Computed values

A sheet of H₂Al₂SO₃ was studied in DFT (PBEsol), where its mean in-plane Young's modulus of the sheet equals 162.1 N/m.